DFT results

r2SCAN+rVV10 run on tetragonal Ag2ZnSiTe4 in I-42m finished: calculated band-gap energy = 0.49 eV
r2SCAN meta-GGA run on tetragonal Y5Al3C4 in P4/mbm finished: elongation of the equilibrium crystal shape = 1.03, flatness of the Wulff construction = 1, fractional area of the dominant set of symmetry-equivalent faces on the Wulff polyhedron = 34 %, weighted surface energy of the Wulff shape = 1.48 J m⁻², energy of formation for a particle 5 nanometres in size = -0.320 eV/atom, ECS sphericity = 0.95
r2SCAN meta-GGA run on Sr4Bi3 in I-43d finished: magnetic moment = 0.00 μB per atom
r2SCAN meta-GGA run on (103) tetragonal HoRh2Si2 surface in I4/mmm finished: work function Φ = 4.27 eV
r2SCAN meta-GGA run on Tl2GeF6 in Fm-3m finished: magnetic moment = 0.00 μB per atom
r2SCAN meta-GGA run on orthorhombic LaTa3O9 in Pnma finished: magnetic moment = 0.00 μB per atom
r2SCAN+U+rVV10 run on hexagonal AgRhO2 in P63/mmc finished: enthalpy of formation = -0.77 eV/atom
HSE06 with spin-orbit coupling where it matters, averaged at 300 K, over all directions run on monoclinic Cu2MgSiSe3S in Cm finished: average effective mass of holes with the HSE06 hybrid functional = 0.83 m₀
r2SCAN+rVV10 run on monoclinic Tl2Ge2Se5 in C2/c finished: modulus of rigidity = 10 GPa, Young modulus = 27 GPa
HSE06 with spin-orbit coupling where it matters, averaged at 300 K, over all directions run on SrCu2GeSe4 in Ama2 finished: average effective mass of holes with the HSE06 hybrid functional = 0.93 m₀
r2SCAN meta-GGA run on orthorhombic Fe3NiP2 in Amm2, elements: metals finished: minimum anti-site pair energy = -0.02 eV
r2SCAN meta-GGA run on tetragonal CaAl4 in I4/mmm finished: mean atomic volume = 21.0 Å³/atom
r2SCAN meta-GGA run on Sr3Si2As4 in C2/c finished: theoretical density = 4.21 g cm⁻³, decomposition energy (negative if stable) = -55 meV atom⁻¹, energy of cohesion = 3.92 eV/atom
r2SCAN+rVV10 run on (001) tetragonal Ba4SbAsO surface in I4mm finished: surface energy per unit area = 0.51 J m⁻²
r2SCAN+rVV10 run on monoclinic NaGaGe2O6 in C2/c finished: magnetic moment = 0.00 μB per atom
r2SCAN meta-GGA run on rhombohedral Sb2SiTe4 in R-3m finished: bulk modulus B_0 = 25 GPa